Calculated properties

amorphous SiO2 with 4.1 OH per nm², reaction [C2F3O2]* + MoO2Cl2 → Cl* + [C2F3O2]MoO2Cl at a full inhibitor layer of CF3COOH (bound by CF3COOH + OH* → C2O2F3* + H2O; 3.4 per nm²), less one molecule per cell,, 1.45 nm² cell / HSE06-D3(BJ)//r2SCAN+rVV10 (remark: not checked against measurements; an unconfirmed saddle; one patch of a glass that a learned potential made; the slab has a lower form) / transition-state energy relative to the separated reactants 0.88 eV / E_a from the adsorbed state 1.65 eV
clean Ru(0001), reaction [CH3O3S]* + Ru(tmm)(CO)3 → [CH3O3S]Ru(tmm)(CO)2* + CO (Ru(tmm)(CO)3 = tricarbonyl(trimethylenemethane)ruthenium) at a full inhibitor layer of methanesulfonic acid (bound by MeSO3H → CH3SO3* + ½ H2; 5.7 per nm²), less one molecule per cell,, A = 1.57 nm² per cell / rev-vdW-DF2//r2SCAN+rVV10 (remark: not checked against measurements) / transition-state energy relative to the separated reactants 0.95 eV / E_a from the adsorbed state 1.50 eV / ΔE_r for forming the adsorbed products from the non-interacting reactants 0.41 eV / reaction energy from the separated reactants to the separated products 0.77 eV
a-Si3N4 with 4.3 NH2/nm² and 4.3 NH/nm², reaction N-H* + Ru(PhEt)(Et-chd) → N-Ru(PhEt)(Et-chd·H)* (Ru(PhEt)(Et-chd) = (1-ethyl-1,4-cyclohexadiene)(ethylbenzene)ruthenium), A = 1.16 nm² per cell / ωB97M-V//r2SCAN+rVV10 (remark: r2SCAN+rVV10 missed its lab check on barriers; a lower path may exist; its edge-sharing tetrahedra may be unusually reactive; one patch of a glass that a learned potential made; the slab has a lower form) / transition-state energy relative to the separated reactants 1.14 eV
amorphous Al2O3 with 7.2×10¹⁴ OH/cm², reaction O-H* + AlMe2(OiPr) → O-AlMe(OiPr)* + CH4 (AlMe2(OiPr) = isopropoxodimethylaluminium) at a full inhibitor layer of acetic acid (bound by AcOH + OH* → C2H3O2* + H2O; 5.4 per nm²), less one molecule per cell,, A = 1.11 nm² per cell / optB88-vdW//r2SCAN+rVV10 (remark: not checked against measurements; one patch of a glass that a learned potential made; the reference layer relaxed to a lower form; the slab has a lower form) / transition-state energy relative to the separated reactants -0.19 eV / E_a from the adsorbed state 1.50 eV / change in transition-state energy due to the inhibitor (inhibited − uninhibited, most favorable site on each) 1.63 eV / ΔE_r for forming the adsorbed products from the non-interacting reactants -0.91 eV / reaction energy from the separated reactants to the separated products -1.15 eV
clean W(110), reaction HfCp(NMe2)3 → Hf(C5H5)(NMe2)2* + NMe2* (HfCp(NMe2)3 = (cyclopentadienyl)tris(dimethylamido)hafnium) at a full inhibitor layer of methanethiol (bound by MeSH → CH3S* + ½ H2; 8.1 per nm²), A = 1.48 nm² per cell / r2SCAN+rVV10 (remark: not checked against measurements; a surface atom is drawn up, over an unknown barrier; from a constrained structure, not a true saddle) / transition-state energy relative to the separated reactants 5.08 eV / E_a from the adsorbed state 5.83 eV / change in transition-state energy due to the inhibitor (inhibited − uninhibited, most favorable site on each) 8.05 eV
amorphous HfO2 with 6.7×10¹⁴ OH/cm², reaction Hf(NMe2)4 → HfC8H24N4(H)* (in which the surface's O-H bond parts, with what it took from the surface in brackets; Hf(NMe2)4 = tetrakis(dimethylamido)hafnium) at a full inhibitor layer of trimethoxy(phenyl)silane (bound by SiPh(OMe)3 + H* → SiC8H11O2* + CH4O; 2.5 per nm²), A = 1.19 nm² per cell / r2SCAN+rVV10 (remark: not checked against measurements; a surface atom is drawn up, over an unknown barrier; an unconfirmed saddle; one patch of a glass that a learned potential made) / transition-state energy relative to the separated reactants 0.77 eV / E_a from the adsorbed state 1.63 eV / change in transition-state energy due to the inhibitor (inhibited − uninhibited, most favorable site on each) 3.22 eV
clean Cu(111), reaction HfCl4 → HfCl3* + Cl* at a full inhibitor layer of benzotriazole (bound by benzotriazole → C6H4N3* + ½ H2; 4.7 per nm²), A = 1.48 nm² per cell / rev-vdW-DF2//r2SCAN+rVV10 (remark: not checked against measurements; from a constrained structure, not a true saddle) / transition-state energy relative to the separated reactants 2.30 eV / E_a from the adsorbed state 2.58 eV / change in transition-state energy due to the inhibitor (inhibited − uninhibited, most favorable site on each) 2.94 eV